CuTeF6 (P-1) by r²SCAN+U => electrons per atom (filled shells, Cu 3d) 9.1, band centre from the valence band top (filled shells, Cu 3d) -3.95 eV, electrons per atom (filled shells, Te 5s) 1.8, band centre from the valence band top (filled shells, Te 5s) -8.36 eV, electrons per atom (filled shells, Te 5p) 1.3, band centre from the valence band top (filled shells, Te 5p) -6.54 eV
ZnRu<sub>2</sub>Sc<sub>3</sub> (P4/mmm, no. 123) by DFT-r2SCAN => resistivity times mean free path along worst axis 10.7 ×10⁻¹⁶ Ω m²
BiCs<sub>3</sub>F<sub>6</sub> (P2<sub>1</sub>/c, no. 14) by DFT-r2SCAN => nearest neighbours (Bi–F) 2.27 Å, nearest neighbours (Cs–F) 2.89 Å
Ag<sub>2</sub>Sr<sub>8</sub>N (C2/m, no. 12) by r²SCAN+rVV10 (remark: metallic, and in good metals electrons carry most of the heat) => bulk over shear modulus 2.19, longitudinal sound speed 2.92 km/s, transverse sound speed 1.55 km/s, mean sound speed 1.74 km/s, Debye temperature 151 K, minimum lattice thermal conductivity 0.29 W/(m K)